Carbon-site boron (site 2 of 3) in Zr₇C₃N₄ (space group No. 8) (1 in every 9 substituted) was studied in HSE, where its density of states within about 0.4 eV of the Fermi level equals 0.190 states/eV per atom.

Within TM, the (001) surface of Ba2IrO4 (space group I4/mmm) (6.6 Å film) is found to have a work function of 2.1 eV.

Within GGA-PBEsol, Cd₅S₄Te (space group No. 119) is found to have a volume of 26 Å³/atom.

A neutral chlorine vacancy in Cs₂MoCl₄I₂ (space group No. 139) (36-site supercell) was studied in GGA-PBEsol, where its density of states within about 0.4 eV of the Fermi level equals 0.379 states/eV per atom, its spin polarisation near the Fermi level equals 95.90 %, its net spin moment of the cell equals 9 μB and its largest spin moment on one atom equals 1.684 μB.

Ga2SeS (space group R3m) was studied in r2SCAN+D3(BJ), where its calculated smallest direct gap equals 1.744 eV.

Indium-site magnesium (site 3 of 3) in Ba₂Ag₃In₄Ga (space group No. 21) (1 in every 12 substituted) was studied in GGA-PBEsol, where its substitution energy equals 0.4 eV.

Within MACE-MPA-0+D3(BJ) (machine-learned potential), the Bi₂S₂Se (010) surface (space group No. 71) (13.8 Å slab) is found to have a surface energy of 0.3 J/m2.

Ag substituting for Ir in IrAl6Si2 (space group P31m) (1 in 6) was studied in WC (remark: doubtful: it includes the strain energy of another functional's geometry), where its substitution energy equals 2.8 eV.

Within HISS, the RbAu₂PSe₄ (010) surface (space group No. 23) (12.0 Å slab) is found to have an ionization energy of 6.1 eV.

Within mBEEF, oxygen-site fluorine in La₅Si₃O (space group No. 193) (1 in every 4 substituted) (remark: doubtful: it includes the strain energy of another functional's geometry) is found to have a substitution energy of 0.3 eV.

Strontium-site barium (site 2 of 4) in Sr₇Ca₃ (space group No. 2) (1 in every 21 substituted) was studied in SevenNet-l3i5 (machine-learned potential), where its substitution energy equals 0.0 eV.

Within HSE, the MgNi₂In (10-10) surface (space group No. 194) (11.1 Å slab) is found to have a work function of 4.3 eV.

Within GGA-PBEsol, Zn₂SeTe (space group No. 121) is found to have a hole mass (harmonic mean over directions) of 0.210 m_e.

Within r²SCAN, the (100) surface of Cr8N (space group P42/mnm) (16.5 Å film) is found to have a work function of 4.8 eV.

Platinum-site aluminum in Y₂PtAg (space group No. 123) (1 in every 8 substituted) was studied in r²SCAN, where its lattice constant a equals 3.549 Å, its lattice constant c equals 7.181 Å, its mean distance from the doped site to its 8 nearest neighbours equals 3.106 Å and its change in volume per atom equals 0.727 %.

Within PET-OMat-S (machine-learned potential), carbon-site boron (site 1 of 4) in Ge₇Si₅C₄ (space group No. 1) (1 in every 8 substituted) is found to have a substitution energy of -1.2 eV.

Within HSE, the (11-20) surface plane of molybdenum monoarsenide (MoAs) (space group No. 187) (10.0 Å slab) (remark: doubtful: it includes the strain energy of another functional's geometry) is found to have a surface energy of 2.2 J/m2.

Fluorine-site oxygen in NaRhF₆ (space group No. 225) (dopant: O, 16.7%) was studied in r²SCAN (remark: doubtful: the average over energy may be far from the value at the Fermi level itself, and can even change the other way), where its density of states within about 0.4 eV of the Fermi level equals 0.106 states/eV per atom.

sodium diselenide (NaSe) (space group No. 194) was studied in SevenNet-0 (machine-learned potential), where its volume equals 26 Å³/atom.

the SnGe (10-10) surface (space group No. 186) (H-terminated 11.2 Å slab) was studied in LDA, where its electron affinity equals 4.2 eV.

the Cs₂PbF₂Cl₂ (100) surface (space group No. 139) (12.2 Å slab) was studied in MS-B86bl, where its calculated band gap equals 3.6 eV.

the Ti₂Pd₂In (100) surface (space group No. 127) (14.7 Å slab) was studied in HISS, where its density of states within about 0.2 eV of the Fermi level equals 0.485 states/eV per atom.

Within r²SCAN, a neutral cobalt vacancy (next to 4 Ag, 6 Co and 2 Ni) in Co₄Ni₃Ag (space group No. 10) (32-site supercell) is found to have a density of states within about 0.4 eV of the Fermi level of 0.869 states/eV per atom, a spin polarisation near the Fermi level of -67.76 %, a net spin moment of the cell of 36.84 μB and a largest spin moment on one atom of 2.043 μB.

Within GGA-PBEsol, the In₆N₃PAs₂ (10-10) surface (space group No. 157) (17.3 Å slab) is found to have a calculated band gap of 0.0 eV.

Within HSE, the (110) surface of Ca2Ta2O7 (space group C2/m) (16.3 Å film) is found to have a mean distance to the nearest neighbour of 1.931 Å, a distance between the film's outermost nuclei of 15.36 Å and a shortest distance between two atoms of 1.823 Å.

Oxygen-site chlorine (next to 1 Sc and 2 V) in Sc₂V₃O₈ (space group No. 12) (1 in every 16 substituted) was studied in r²SCAN, where its spin polarisation near the Fermi level equals 99.78 %, its net spin moment of the cell equals 11 μB and its largest spin moment on one atom equals 1.590 μB.

Within r²SCAN, Na substituting for Ga in D019 Fe3Ga (space group P63/mmc) (1 in 6) is found to have a lattice constant a of 5.225 Å, a lattice constant c of 4.235 Å, a mean distance from the doped site to its 12 nearest neighbours of 2.676 Å and a change in volume per atom of 2.666 %.

Within HSE12s, protactinium diphosphide (PaP₂) (space group No. 129) is found to have a density of states within about 0.4 eV of the Fermi level of 0.360 states/eV per atom.

Zirconium-site antimony in reidite (zirconium silicate) (1 in every 4 substituted) was studied in r2SCAN+D3(BJ), where its substitution energy equals 8.7 eV.

Within HSE, scandium-site niobium in ScRhAu₂ (space group No. 123) (1 in every 8 substituted) is found to have a density of states within about 0.4 eV of the Fermi level of 0.275 states/eV per atom.

Within HSE, a (001)-oriented slab of Au₆Ag₅In (~12 Å thick ({110} of the parent tetragonal lattice), outermost Au replaced by Pd) is found to have a density of states within about 0.2 eV of the Fermi level of 0.241 states/eV per atom.

Within r²SCAN, a neutral germanium vacancy (site 3 of 9) in Sn₄Ge₉Si₃ (space group No. 1) (32-site supercell) is found to have a mean outward shift of the defect site's first shell of neighbours of -0.232 Å and a largest shift of a host atom of 0.542 Å.